palmierite-type Sr3V2O8, uniaxial [1-100] strain of -0.75% | HSE06+BSE | binding energy of the lowest direct exciton 1.919 eV | energy of the lowest bright exciton 3.922 eV | refractive index at 589 nm with excitons 2.027
Pd3ZrSSe4 [P3m1] | LDA | density of states within about 0.2 eV of the Fermi level 0.599 states/eV per atom
YCu2Ga2 [P4/nmm] | r²SCAN-L (remark: doubtful: it includes the strain energy of another functional's geometry) | energy of formation -0.45 eV per atom
Cu-W compound Cu3W13 [Amm2] | EAM (force field) | volume 15.5 Å³ per atom
K2CdZnF6 (potassium cadmium zinc fluoride) [Fm-3m] | HSE06 | theoretical smallest direct gap 5.493 eV
La-Zn-Ag-Ga compound La4ZnAg2Ga [R-3m], ordered, space group R-3m, 50% unlike pairs | GGA-PBEsol | energy of formation -0.33 eV per atom
PbMgSn3Se2Te3 [Amm2] | r²SCAN | longest distance from Sn to its first shell of neighbours 3.560 Å
C10H6Tl2F4N4 [C2/m], P = 2 GPa | HSE06+D3(BJ) | mean electron mass 1.58 electron masses
Y6OsO12 [R-3] | MACE-MPA-0 (machine-learned potential) | bulk modulus 138 GPa
Nb3Cr8Zn [P3m1] | GGA-PBEsol | theoretical band gap 0.00 eV
Cu-Co-Ga compound Cu5Co6Ga [Cmmm] | GGA-PBEsol | density 9.268 g/cm³ | mean distance to the nearest neighbour 2.451 Å | lattice constant a 3.486 Å | lattice constant b 10.39 Å | lattice constant c 7.328 Å | mean distance from the Cu site to its 8 nearest neighbours 2.485 Å
CrO2Cl2 [P2_1], P = 1 GPa | LC-ωPBE | theoretical smallest direct gap 8.914 eV
HfTaSeTe3 [Pm], (001)-plane biaxial strain: +1% | HISS | density of states within about 0.2 eV of the Fermi level 0.335 states/eV per atom
Ba2SrZr2PbO9 [P-3m1] | r²SCAN | theoretical band gap 3.41 eV
NbSeS [P-3m1], ordered, space group P-3m1, 25% unlike pairs | GFN1-xTB (tight binding) | volume 16.3 Å³ per atom
Sc4PSeS2 [P2/m] | PET-OMat-S (machine-learned potential) | volume 18.8 Å³ per atom